Calculated properties

1. LaSbOSe2 (P21/m): HSE06 volume 25 Å^3/atom
2. rhombohedral La2MnPdO6 (lanthanum manganese palladium oxide) (R-3, #148): r2SCAN+U volume 13 Å^3/atom